formula & symmetry & case & method & remark & result \\
\hline
bulk YF3 & Pnma & etch reaction YF3(s) + 3 HCOOH(g) → Y(HCOO)3(g) + 3 HF(g) & r2SCAN+rVV10 & - & ΔE_overall per atom removed 4.19 eV \\
isolated Pd adatom at the B-type step (triangular microfacet) on Au(111) & - & - & transition-state theory on r2SCAN+rVV10 & this method missed its lab check on barriers; the prefactor is assumed, and may be tenfold off & frequency per pathway of exchange descent at the step edge at 25 °C 1.3e+08 s⁻¹; frequency per pathway of exchange descent at the step edge at 100 °C 9.3e+08 s⁻¹; frequency per pathway of exchange descent at the step edge at 250 °C 8.7e+09 s⁻¹; frequency per pathway of exchange descent at the step edge at 400 °C 3e+10 s⁻¹ \\
reaction CuCl* + H* → Cu* + HCl* on Al-terminated θ-CuAl2(001) precovered with 19.2 H per nm² & - & 1.46 nm² of surface per periodic cell & rev-vdW-DF2 & this method missed its lab check on clean surfaces' barriers; the surface itself rearranges; the layer rearranges into a higher form than its reference, and a lower one may exist; the clean surface's value is doubtful & TS energy shift, covered minus clean surface, gas-referenced 0.32 eV \\
amorphous phase of In-Ga-Zn-O with 1:3:6 cation stoichiometry & - & O atom (bonded to 2 Ga and 2 Zn at 1.89 to 2.50 Å), sample 6, generated by quenching, no defect introduced & HSE06 on r2SCAN geometries & such values missed their lab check; a learned potential made the glass & NQCC C_Q for ¹⁷O -2.78 MHz \\
Nb/NiAl(110) (single adatom, bare surface) & - & - & r2SCAN+rVV10 & this method missed its lab check on barriers & hopping diffusion barrier E_hop along the lowest-barrier direction 0.536 eV; ΔE_hop, second easiest direction 0.798 eV \\
gallium zinc oxide (amorphous, 5 Ga per 1 Zn) & - & O atom (neighbours Ga at 1.81 Å (which has 4 O), Ga at 1.85 Å (5 O), Zn at 1.95 Å (4 O); 3.09 Å from the defect) at an O vacancy holding one H (charge 0; as H on metal; the missing O was bonded to 2 Ga and 2 Zn; nearest metals Zn at 1.8 Å, Ga at 1.9 Å, Ga at 2.0 Å, Zn at 2.2 Å and Ga at 3.3 Å) & DFT-r2SCAN & a learned potential made the glass; it may ionize in a larger cell; this form is never the stable one in HSE06 & s-orbital spin population in the atom's PAW sphere 0.007 electrons; p-electron spin moment of the atom within its PAW sphere 0.051 electrons \\
amorphous In-Zn oxide (In:Zn = 1:3) & - & O atom (neighbours Zn at 1.92 Å (which has 4 O), Zn at 1.93 Å (4 O), Zn at 1.97 Å (4 O), Zn at 1.97 Å (3 O); 2.5 Å from the defect) at an O vacancy with one H 2.4 Å away (charge -1; as H on metal; the missing O was bonded to 1 In and 3 Zn; the metals nearest to the vacant site are In at 1.7 Å, Zn at 1.8 Å, Zn at 2.0 Å, Zn at 2.3 Å and In at 3.3 Å) & r2SCAN ΔSCF & not checked against measurements; a learned potential made the glass; it may ionize in a larger cell; metals trap two of the electrons, and in HSE06 such forms are almost never as stable as charge +1; without the cell's charged background, about 0.2 eV higher per unit of positive charge & O 1s XPS binding energy shift vs. the mean over O atoms in the defect-free film -0.43 eV \\
V_In with added H near the a-HfO2/a-In2O3 interface & - & 3.0 Å into the a-In2O3 from interface 1 & HISS & one site in one model; a metastable level in HSE06; includes a wider rearrangement of the stack; its depth differs with its charge; the same calculation in HSE06 missed its lab check & +1/0 CTL referenced to the VBM of amorphous In2O3 1.09 eV \\
OSG network (SiCOH) of composition Si30C10O55H30 with a third as many CH3 groups as silicon atoms & - & reaction Si-O + HBr → Si-Br + H-O of one molecule with one Si-O bond, at one Si–O–Si linkage of 122°, 1.65 Å breaking bond selected for a low-energy saddle point, target Si bonded to 3 O and 1 C, leaving O to 2 Si & PBE0-D3(BJ) on r2SCAN+rVV10 geometries & the same calculation in r2SCAN+rVV10 missed its lab check on reaction energies; the glass is a bond-switching model & energy of reaction from the separated gas molecule and glass, negative when energetically favored 0.13 eV \\
AlN(0001) with 0.75 F per top-layer Al atom & - & surface F atom (bonded to Al, and to W of the adsorbate; level with the adsorbate-free surface's top heavy atom) beside intact adsorbed WF6, adsorbed at an areal density of 1.00/nm² & r2SCAN on r2SCAN+rVV10 geometries & the slab has an unscreened polarization field; a bond of the surface opens & F Bader charge (ground state) -0.78 e; net Bader charge of the core-ionized fluorine atom, core-hole charge included -0.04 e \\
the reaction Rh(CH2CHCH2)(CO)2* → Rh(CO)2* + CH2CHCH2* on Rh(111) precovered with 2.0 CH2CHCH2 per nm² & - & 1.01 nm² cell & rev-vdW-DF2 & the layer rearranges into a higher form than its reference, and a lower one may exist; DFT didn't follow the whole path & transition-state Rh–C bond length for the bond being broken 2.12 Å; transition-state imaginary-mode wavenumber with immobile slab atoms, sign dropped 111 cm-1; net Bader charge of the adsorbate at the transition state -0.55 e; zero-point energy contribution to the forward activation barrier -0.10 eV \\
hydroxylated α-cristobalite SiO2(101) (4.9 OH/nm², single silanols) & - & etch step (*O)3Si(CH3) + HCl(g) → (*O)3SiCl + CH4(g) (HCl replacing CH3), computational cell spanning 1.63 nm² in the surface plane & rev-vdW-DF2//r2SCAN+rVV10 & not checked against measurements & adsorption energy ΔE_ads of the unreacted species (more negative = more strongly bound) -0.44 eV \\
regular Si-O bond near the interface of HfO2/nitrided SiO2 on Si(001) & - & 1.4 Å into the amorphous SiO2 from interface 2, the first interface of SiO2 with HfO2, total charge 0, reaction: Si-O + H2 → Si-H + H-O & r2SCAN+rVV10 & one path at one site in one model; an end point may not be fully relaxed; the path dips below its start; the reactants have a lower arrangement; not checked against measurements & initial-state energy relative to the isolated neutral site and gas-phase H2 0.05 eV \\
hydroxylated monoclinic HfO2(-111), with 2.3 terminal OH and 2.3 bridging OH per nm² & - & band of the scissor of CH2 bonded to two C (mixed with the antisymmetric deformation of CH3 bonded to C; one mode per cell) at the reacting site after the step O-H* + Si(nPr)Cl3 → O-Si(nPr)Cl2* + HCl, 1.3 nm² cell & DFT-PBEsol & not checked against measurements; the product may have lower forms; rough, from few k-points & infrared intensity per cell, sum of the two in-plane polarizations 0.2 km/mol \\
clean (-111)-oriented monoclinic ZrO2 surface & - & Si atom (bonded to 3 Cl and Si, and to O of the surface) of intact adsorbed Si2Cl6, adsorbed at an areal density of 0.75/nm² & PBEsol ΔSCF on r2SCAN+rVV10 geometries & not checked against measurements; at best metastable, as a reacted form is lower & BE(Si 2p3/2) − BE(Si 2p3/2, Si bonded to 3 Cl and Si in Si2Cl6 gas) -1.65 eV \\
BP (F-43m) with C on 3.12% of the P sites (1.3×10²¹ cm⁻³) & - & periodic array of neutral dopants, at the undoped r2SCAN lattice, no spin-orbit coupling & DFT-r2SCAN & the same calculation in HSE06 missed its lab check & calculated doping-induced band gap change between the host-like band edges -0.008 eV \\
bcc W Σ5 (310)[001] symmetrical tilt grain boundary containing Ti & - & substitutional solute on the W site, 3.15 atoms nm⁻² & PBEsol + Landauer transport & the same calculation in r2SCAN missed its lab check on pure metals' clean boundaries; the solute hardly binds there; the solute's site lies off the boundary plane; may not be converged & excess specific resistance relative to the clean boundary 0.14 fΩ m²; RA 1.16 fΩ m²; mean probability of electron backscattering at the interface 52.6 %; Landauer conductance per unit area 0.4514 ×10¹⁵ S/m² \\
the gas-phase insertion MoHCp(CO)3 + SiF2 → Mo(SiHF2)Cp(CO)3 & - & - & ωB97X-D3(BJ) & - & relative entropy of the transition state with respect to the separated reactants at 298 K and 1 bar, singlet pathway -168.5 J/(mol K); zero-point contribution to the transition-state enthalpy relative to the separated reactants, singlet path 2.9 kJ mol⁻¹ \\
amorphous phase of In-Ga-Zn-O with 2:1:2 cation stoichiometry & - & O atom (of a hydroxyl; neighbours Zn at 2.07 Å (which has 4 O), In at 2.13 Å (6 O), In at 2.19 Å (5 O); H at 0.998 Å; 1.0 Å from the defect) at interstitial H (charge +1; as a hydroxyl; nearest metals Zn at 2.4 Å, Zn at 2.4 Å, In at 2.5 Å, In at 2.6 Å and Ga at 2.7 Å), 1 eV line broadening, absolute energy scale set by the measured peak of ZnO & r2SCAN with a full core hole & such values missed their lab check; a learned potential made the glass & O K-edge absorption onset at a cross section of 0.25 Mb 533.90 eV; center of gravity of the O K-edge absorption from 528 to 548 eV 539.61 eV; X-ray absorption peak energy Ep (O K edge, 1st of 3 peaks) 535.3 eV; energy of the 2nd of 3 maxima in the oxygen K-edge X-ray absorption spectrum 539.0 eV; O K-edge XANES peak position (peak 3 of 3) 546.6 eV \\
oxygen vacancy in low-density amorphous InGaZnO4 (4.75 g/cm³) & - & mean over samples & DFT-r2SCAN & a learned potential made the glass; not checked against measurements; the RPA puts such levels lower in energy & trap depth below EC of the (+2/0) level, with the energetically preferred site taken for each charge 0.00 eV \\
the reaction Ti(N(CH3)2)4* → Ti(N(CH3)2)3* + N(CH3)2* on Si-terminated C54-TiSi2(111) precovered with 13.2 H per nm² & - & 1.82 nm² cell & harmonic transition-state theory on rev-vdW-DF2 & this method missed its lab check on clean surfaces' barriers; the layer has a lower arrangement that the search missed; the surface itself rearranges; counts from the reactant's rearranged layer; the top may be too high, as its layer is in a higher form than the reactant's; the search may have missed a lower arrangement of the layer; may include a further rebuilding of the surface; any barrier to entering the layer is left out; may be too fast, as any rise to the separated fragments isn't counted & log10 of the reactive sticking coefficient at 300 °C, neglecting site blocking by the layer -9.2 \\
oxygen vacancy near the a-HfO2/a-Al2O3 interface & - & 4.1 Å from interface 1 in a-Al2O3, coordinated by 3 Al & TASK & one site in one model; shallow levels aren't counted; a nearby site is lower; a lower state of another sort isn't counted; a lower structure may be missing & stable charge state at the a-HfO2 VBM 2 e; charge state of lowest formation energy at the conduction band minimum of amorphous HfO2 0.00 e \\
a free-standing (011) film of 8 cation layers cut from polar orthorhombic (Pca21) Hf0.5Zr0.5O2 & - & polar axis c, Hf and Zr in alternate planes, with 1 × (O replaced by NH) on each face per 37 Å² cell & r2SCAN+rVV10 & not checked against measurements; it may have no barrier to the lower form; sensitive to the arrangement of H; only metastable & vacuum level step across the film (positive-polarization side minus negative-polarization side) -1.13 eV \\
surface reaction SiHOCH3(a) → CH3O(a) + SiH(a) on ZrSi2(021) terminated by Si (cell with c < a < b) & - & - & optB88-vdW//rev-vdW-DF2 & the same calculation in rev-vdW-DF2 missed its lab check & activation barrier relative to the adsorbed reactant 0.51 eV \\
amorphous phase of In-Ga-Zn-O with 4:1:1 cation stoichiometry & - & O atom (bonded to 2 In and 1 Ga; 3.36 Å from the defect) at interstitial H (charge +1; as a hydroxyl; nearest metals Zn at 2.4 Å, Ga at 2.5 Å, In at 2.6 Å, In at 2.8 Å and In at 2.9 Å) & LAK on r2SCAN geometries & such values missed their lab check; a learned potential made the glass & NQCC C_Q for ¹⁷O 5.22 MHz \\
Ga1 N1 & - & complex of an arsenic atom occupying a nitrogen lattice site and a manganese atom occupying a gallium lattice site, charge +1, spin 3/2, about Cs symmetry, nucleus: Ga with 4 N at 1.92 to 1.98 Å, 2.88 Å from the atom with the most spin & DFT-HSE06 & the isotropic part lacks core polarization & principal value of A(⁶⁹Ga) closest to zero 16.7 MHz; middle principal value of A(⁶⁹Ga) by magnitude 16.8 MHz; largest-magnitude principal value of the ⁶⁹Ga hyperfine tensor 19.7 MHz \\
2H-WSe2 & - & complex of a molybdenum atom occupying a tungsten lattice site and hydrogen at an interstitial site, 2H polytype, at the measured lattice, charge 0, C2v symmetry, local vibrational mode: the 2nd highest of 3 & DFT-r2SCAN & - & mode kinetic energy fraction on the defect H 0.99; angle of the mode eigenvector to the crystallographic c axis at the defect's hydrogen atom 89 deg \\
amorphous Ga2O3 & - & O atom (bonded to 3 Ga; 3.69 Å from the defect) at interstitial H (charge -1; as a hydroxyl; nearest metals Ga at 2.4 Å, Ga at 2.6 Å, Ga at 2.6 Å, Ga at 2.7 Å and Ga at 2.8 Å) & DFT-r2SCAN & not checked against measurements; a learned potential made the glass; metals trap two of the electrons; includes a lasting rearrangement of the glass; without the cell's charged background, about 0.2 eV higher per unit of positive charge; with the core hole its sign may differ & O 1s BE shift (initial state only) vs. mean O BE of the defect-free film 0.38 eV; O 1s BE shift (initial state only, same atom, defective minus pristine) -0.12 eV \\
HfO2 (polar orthorhombic Pca2₁) doped with Be on 3.12% of the cation sublattice and charge-balanced by vacancies on 1.56% of O sites & - & (111) epitaxial film, -2% biaxial strain, alloy modeled by one Hf31BeO63 SQS, polarization reversal of 32 formula units along the lowest path found without constraints & DFT (LDA) & not checked against measurements & ferroelectric switching energy barrier 33.7 meV per formula unit \\
Zn at the coincidence interface of Mo(110) with Ta-terminated WC-type TaN(0001) & - & one solute atom per 1.05 nm², matched at 15:14 surface cells, rotated by 0.4°, TaN strained by 1.4% and -0.7% & DFT-PBEsol & not checked against measurements; an idealized interface, with no sites tried inside the TaN & lowest segregation energy, referenced to a substitutional site in bulk Mo (negative values favour segregation) -0.26 eV \\
fluorite CaF2 & - & complex of a lanthanum atom occupying a calcium lattice site and hydrogen at an interstitial site, charge 0, atom: Ca with 8 F at 2.34 to 2.42 Å, 2.7 Å from the defect & r2SCAN ΔSCF & such values missed their lab check, which had only other elements & Ca 2p core-level shift (CLS) referenced to the ideal bulk crystal -0.17 eV; Ca 2p BE shift due to initial-state effects, relative to the perfect lattice 0.13 eV; core-hole screening component of the calcium 2p XPS chemical shift vs. the defect-free crystal -0.30 eV \\
decomposition of AlH3(N(CH3)3)* to AlH3* + N(CH3)3* on Mo(110) with a preadsorbed F layer of 10.7 nm⁻² & - & 1.12 nm² of surface per periodic cell & harmonic transition-state theory on r2SCAN+rVV10//rev-vdW-DF2 & the same calculation in rev-vdW-DF2 missed its lab check on clean surfaces' barriers; the layer rearranges into a higher form than its reference, and a lower one may exist; an adsorbed state may be short-lived; it may split as it lands; the layer has a lower arrangement that the search missed; the barrier may be too high, as the path starts above the reactants' lowest state; only an estimate, as no saddle converged; may be too fast, as any rise to the separated fragments isn't counted & log10 of the forward rate constant in s⁻¹ at 200 °C -6.9; log10 of the forward rate constant in s⁻¹ at 300 °C -3.3; log10 of the forward rate constant in s⁻¹ at 400 °C -0.8 \\